{"formula": "SnGeSeTe", "sg": "Pm", "case": "sheet, 1 layer", "xc": "r²SCAN+rVV10", "remark": "doubtful", "electron affinity [eV]": 3.25}